Calculated properties

## the gas-phase dissociative electron attachment e⁻ + C3H8 → iPr + H⁻, parent molecule: propane
PBE0-D3(BJ)//ωB97X-D3(BJ) results
remark: not checked against measurements
0 K thermochemical limit for the reaction: 3.38 eV

## magnesium and hafnium co-doped zinc blende AlN, 4.17 at.% Mg and 4.17 at.% Hf on the cation sublattice, zero stress, one Al44Mg2Hf2N48 special quasirandom structure (SQS)
PBEsol results
remark: not checked against measurements
a-axis lattice constant: 4.413 Å

## gaseous Hf(NH2), name: amidohafnium
binary-encounter-Bethe (BEB) theory on Hartree-Fock orbitals with an ωB97M-V threshold results
remark: not checked against measurements; its ionization threshold is unsure; Hartree-Fock's electronic state may differ from DFT's
maximum total ionisation cross section by electron impact: 9.12 Å²
position of the maximum in the electron ionisation cross-section: 52 eV

## H-terminated 4H-SiC(0001) (one H per surface Si atom), reaction Si-H* + MoO2Cl2 → Si-MoO2Cl* + HCl, slab cell with a surface area of 0.98 nm²
rev-vdW-DF2//r2SCAN+rVV10 results
remark: not checked against measurements; on the hexagonally stacked one of this polytype's two terraces
adsorbed-product state energy with respect to the isolated reactants: 1.05 eV
reaction energy from the separated reactants to the separated products: 1.26 eV
energy of desorption of the volatile product: 0.22 eV

## amorphous Si3N4 with 4.3 × 10¹⁴ F/cm² and 4.3 × 10¹⁴ NH/cm², reaction F* + Hf(NMe2)4 → NMe2* + HfF(NMe2)3 (Hf(NMe2)4 = tetrakis(dimethylamido)hafnium), 10 Pa gas pressure, 1.16 nm² cell
transition-state theory on r2SCAN+rVV10 results
remark: this method missed its lab check on sticking probabilities; its edge-sharing tetrahedra may be unusually reactive; one patch of a glass that a learned potential made; the slab has a lower form; with estimated vibrations
log10 of the net turnover frequency in s⁻¹ at 150 °C, neglecting competing reactions: -2.6
log10 of the net turnover frequency in s⁻¹ at 250 °C, neglecting competing reactions: -3.1
log10 of the net turnover frequency in s⁻¹ at 350 °C, neglecting competing reactions: -3.5
log10 of the net turnover frequency in s⁻¹ at 450 °C, neglecting competing reactions: -3.7

## gaseous GeMe3(OMe), name: methoxytrimethylgermane
PBE0-D3(BJ)//ωB97X-D3(BJ) results
remark: not checked against measurements
vertical ionization potential: 9.11 eV
adiabatic ionization energy: 8.70 eV

## vacuum-separated ZrO2 (110) slab containing 6 cation planes and constructed from the tetragonal structure (space group P42/nmc), indexed with a = 3.6 Å, b = 3.6 Å, c = 5.2 Å, coverage of 1 NH3 per 26 Å² on each surface
r2SCAN+rVV10 results
remark: not checked against measurements; it may have no barrier to the lower form; sensitive to the arrangement of H; only metastable
effective coordination number CN_eff for cation plane 1, starting from the termination with the higher vacuum level: 6.2
effective coordination number CN_eff for cation plane 2, starting from the termination with the higher vacuum level: 6.8
effective coordination number CN_eff for cation plane 3, starting from the termination with the higher vacuum level: 6.5
effective coordination number CN_eff for cation plane 4, starting from the termination with the higher vacuum level: 6.7
effective coordination number CN_eff for cation plane 5, starting from the termination with the higher vacuum level: 6.4
effective coordination number CN_eff for cation plane 6, starting from the termination with the higher vacuum level: 6.2

## ZrO2 with the monoclinic P21/c structure and 6.25% cationic substitution by Ce, in-plane lattice fixed to the polar phase's (111) plane at +3% biaxial strain, most stable orientation of this phase, one Zr30Ce2O64 special quasirandom structure
r²SCAN results
remark: not checked against measurements
one third of the trace of the static dielectric tensor at fixed strain: 23.0
static ε^S33 in the film frame, long axis at ~55° and twofold axis at ~55° to the film normal, normal within the obtuse monoclinic angle: 23.2
mean optical dielectric constant: 5.11
smallest principal component of the clamped static dielectric tensor: 19.0
intermediate principal component of the static permittivity tensor (clamped): 24.0
highest principal component of the static clamped-strain permittivity: 26.0

## amorphous phase of In-Ga-Zn-O with 1:3:2 cation stoichiometry, Ga atom (bonded to 4 O; 3.06 Å from the defect) at an O vacancy holding two H (charge +2; as one H on metal and a hydroxyl; the missing O was bonded to 2 In and 1 Ga; nearest metals Ga at 1.9 Å, In at 2.1 Å, In at 2.2 Å, Ga at 3.2 Å and Ga at 3.2 Å)
HSE06 on r2SCAN geometries results
remark: such values missed their lab check; a learned potential made the glass
C_Q(⁷¹Ga): 24.1 MHz

## a free-standing (001) film of 6 cation layers cut from polar orthorhombic (Pca21) HfO2, polar axis c, 1×2 cell, with 2 × (OH⁻ added on the positive face and H⁺ added on the negative face), doped with 2 Al for Hf and 1 O vacancy per 52 Å² cell, dopants in the outermost cation layer at the polarization's positive face
r2SCAN+rVV10 results
remark: not checked against measurements; includes a lasting rearrangement of the host; sensitive to the arrangement of H
ΔE_vac(doped) − ΔE_vac(undoped) with ΔE_vac taken as positive minus negative polar face: -0.96 eV

## Ir–CH3C(O)CC(CH3)O bond cleavage in Ir(CH3C(O)CC(CH3)O)(C2H4)2*, yielding Ir(C2H4)2* and CH3C(O)CC(CH3)O*, on Ir(211)
r2SCAN+rVV10//rev-vdW-DF2 results
remark: the same calculation in rev-vdW-DF2 missed its lab check
barrier height from the adsorbed reactant to the transition state: 0.27 eV

## one Rh atom replacing one Si atom 4.4 Å under the Si-terminated (111) face of TiSi2 in the C54 structure, unit cell with a < b < c
RPBE on rescaled rev-vdW-DF2 geometries results
remark: the same calculation in rev-vdW-DF2 missed its lab check on pure metals; the clean surface is partly reconstructed
substitution energy of Rh for Si relative to bulk Rh and bulk Si: 0.39 eV